Formula; Space group; Case; Functional; Remark; Result
tetragonal CuFSSr; P4/nmm, tetragonal; Mg substitutional on Cu (Mg_Cu); r2SCAN with HSE06 band edges; -; "unpaired electrons (charge +1) 0.00; unpaired electrons (charge 0) 1; unpaired electrons (charge -1) 0.00"
polar orthorhombic HfO2; Pca21, orthorhombic; native O interstitial (O_i); HSE06; -; "transition level above valence band (0/-2) 2.36 eV; transition level below conduction band (0/-2) 3.73 eV"
orthorhombic GeO4Sr2; Fddd, orthorhombic; native Sr interstitial (Sr_i), at the chemical potential limit most favorable to the defect; r2SCAN with HSE06 band edges; further charges may be stable; formation energy with Fermi level in mid gap 3.14 eV
Ag₂BeGeSe₄; #82; Ho at the Ag position, 2c site at fractional coordinates (0, 0.5, 0.25), growth optimized for forming this defect; r2SCAN with HSE06 band edges; further charges may be stable; formation energy with Fermi level in mid gap 2.11 eV
tetragonal CoGa2MnRh2Ti2; P-4m2, tetragonal; (001) slab, top layer MnRh, then TiGa and, on the other side, top layer TiGa, then CoRh; r²SCAN; -; "mean surface energy 1.98 J/m²; mean tensile surface stress averaged over directions 3.9 N/m"
monoclinic As4Si2Sr3; C2/c, monoclinic; (11-1) slab, top layer SrAs, then Sr, from the bulk band edges; r2SCAN+rVV10; -; ionization energy 2.76 eV
Zr3Te; I-4; (101) surface, ending in Zr over Zr and Zr; r²SCAN; -; work function 3.30 eV
MnNbF6; P-1; (011) surface, ending in half a plane of F over 2 F and MnNb; r2SCAN+U; -; outer atoms move out from slab middle (F) -0.06 Å